DFT results

* Si0.5Ge0.5(100)-(2×1) with one Cl per dimer atom, etch step Cl(g) → Cl (on the site's own Si), with the surface's Ge-Si parted (the first reaction of Cl• near the Si-Si back bond of (*Ge)(*Si)SiCl2; once the site has reacted with 1 Cl2), simulation cell with a 1.22 nm² cross-section parallel to the surface: RPBE//r2SCAN+rVV10 (remark: r2SCAN+rVV10 missed its lab check on barriers; another bond may react more easily; includes the strain of a crowded layer; its electronic state is in doubt; one random arrangement of the alloy; semilocal DFT tends to lower or remove radicals' barriers; the etchant has already bound at the start; the saddle may be that of another motion) transition-state energy relative to the initial state of the path 0.16 eV